First-principles data

At the DFT (LDA) level, Si3Ge2Sn [P3m1] (under biaxial strain of +1% in the (0001) plane, other dimensions fixed) shows an energy relative to the unstrained cell of 2.637 meV/atom and a mean in-plane stress, positive in tension of 1.855 GPa.

According to PET-OMat-S (machine-learned potential), Sr3Mn2O8 [R-3m] has a volume of 14.2 Å³/atom.

According to DFT-PBE, Mg3SeTe2 [P-6m2] has a hole mass (harmonic mean over directions) of 0.403 m_e.

According to DFT-PBEsol, TaOTe [Pmn21] (at 5 GPa) has a longest distance from O to its first shell of neighbours of 2.037 Å and a change in volume of -3.729 %.

According to DFT-PBEsol, SnGe3Si2N8 [Imm2] has a calculated band gap of 2.17 eV.

According to PBE+D3(BJ), PbSnO2S [I4mm] has a formation energy of -0.87 eV/atom.

At the AM05 level, GeSi3 [Cmcm] (+3% strain applied along the [001] axis) shows a calculated band gap of 0.21 eV.

At the DFT-PBEsol level, InF3 [P-3m1] (at 12 GPa) (remark: without LO-TO splitting) shows a highest zone-center phonon of 629 cm-1.

At the PET-OMAD-S (machine-learned potential) level, Pt3Pd4NiSi8 [Pm] (at 12 gigapascals) shows a volume of 13.5 Å³/atom.

According to DFT-PBE, Ce3TiO8 [P4/mmm] has an electron effective mass of 1.96 m_e.

At the DFT-PBEsol level, Ti4V4CN7 [Amm2] shows a lattice constant a of 4.161 Å, a lattice constant b of 8.320 Å, a lattice constant c of 8.330 Å, a density of 5.819 g/cm³ and a mean distance to the nearest neighbour of 2.052 Å.

At the GFN1-xTB (tight binding) level, In6P3As2Sb [P3m1] (under biaxial strain of -1.5% in the (0001) plane) shows an energy relative to the unstrained cell of 3.725 meV/atom and a mean in-plane stress, positive in tension of -1.432 GPa.

At the PBE+D3(BJ) level, In4S3Te3 [R3m] shows a density of 6.005 g/cm³, a mean distance to the nearest neighbour of 2.793 Å, a lattice constant a of 3.968 Å, a lattice constant c of 57.07 Å and a mean distance from the In site to its 6 nearest neighbours of 2.821 Å.

According to DFT-HSE06, GeSi3O8 [R3m] has a calculated band gap of 6.59 eV.

At the DFT-PBEsol level, cubic SrTiO3 [Pm-3m] (+1% uniaxial strain along [111]) shows an energy relative to the unstrained cell of 0.928 meV/atom and a uniaxial stress, positive in tension of 2.757 GPa.

According to PET-MAD-S 1.6 (machine-learned potential), PtPdAu2 [P2/m] (+1.5% uniaxial strain along [100]) has an energy relative to the unstrained cell of 1.075 meV/atom and a uniaxial stress, positive in tension of 1.405 GPa.

At the DFT-PBE level, Ti3Ge2Si [P6_3/mmc] shows a volume of 17.3 Å³/atom.

At the PBE+SOC level, Pd6GeSi2 [P-6] (uniaxially strained by +2% along [0001], zero transverse strain) (remark: doubtful: the k-mesh, or the interpolation on it, may be too coarse) shows a density of states within about 0.2 eV of the Fermi level of 0.223 states/eV per atom.

According to DFT-PBEsol, CuGaC2O6 [R-3] has a density of 4.500 g/cm³, a mean distance to the nearest neighbour of 1.454 Å, a lattice constant a of 4.623 Å, a lattice constant c of 15.15 Å and a mean distance from the Ga site to its 6 nearest neighbours of 1.990 Å.

According to PET-OMat-S (machine-learned potential), YSc3InN5 [Cm] has a formation energy of -1.45 eV/atom.

According to PET-MAD-S 1.6 (machine-learned potential), SnGeO4 [P2_1/c] (under biaxial strain of +1.6% in the (001) plane) (remark: without LO-TO splitting) has a highest zone-center phonon of 698 cm-1.

At the DFT-r2SCAN level, monoclinic BaBiO3 [C2/m] (+1.5% biaxial strain in the (001) plane) shows a lattice constant a of 10.81 Å, a lattice constant b of 6.249 Å, a lattice constant c of 6.192 Å, a density of 7.752 g/cm³, a mean distance to the nearest neighbour of 2.268 Å and a shortest distance from Bi to its first shell of neighbours of 2.139 Å. In the lab, BaBiO3 (perovskite, C2/m) shows a = 4.354 Å (pseudo-cubic cell parameter of monoclinic crystal, powder x-ray diffraction, on the paper's own axes). In the lab, unstrained BaBiO3 (orthorhombic) shows a density of 7.88 g/cm³.

At the PBE+D3(BJ) level, AlBN2 [P-3m1] shows a lattice constant a of 2.868 Å, a density of 2.232 g/cm³ and a mean distance to the nearest neighbour of 1.656 Å.

At the rev-vdW-DF2 level, Zr3VC4 [Pm-3m] shows a volume of 12.0 Å³/atom.